DFT results

formula & symmetry & case & theory & remark & calculated band gap [eV] \\
\hline
mercury zinc sulfide (HgZn$_2$S$_3$) & P3m1 & (11$\bar{2}$0) face, 3.9 Å film & HSE06 & - & 3.1 \\
RbO8 & C2/m & (100) surface, 10.5 Å film & TM & - & 0.0 \\
Na2SrCoO4 & I-4 & (100) surface, 8.5 Å film & HISS & - & 2.9 \\
AgCd2AlS4 & I-42m & (100) surface, 14.3 Å film & HSE06 & - & 2.2 \\
CaPd4In2 & P42/mnm & (100) surface, 3.9 Å film & TASK & - & 0.0 \\
KBaHgSb & F-43m & - & r2SCAN+D3(BJ) & doubtful: the k-points may have missed a band edge, or a crossing of bands & 1.2 \\
Ti-Ru-Ga compound Ti$_5$Ru$_4$Ga & P4/mmm & - & HSE06 & - & 0.0 \\
InGa5Se2S4 & Cm & sheet, 1 layer & LDA & - & 1.9 \\
PbGe$_2$Br$_6$ & C2/m & sheet, 3 layers & HISS & - & 3.4 \\
Sr2Au3Ga6 & P-62m & (10-10) surface, 20.3 Å film & HSE06 & - & 0.0 \\
cadmium mercury telluride (Cd$_2$HgTe$_3$) & Cc & - & HISS & - & 1.3 \\
Pu2SeS & P4/mmm & - & r2SCAN & - & 0.0 \\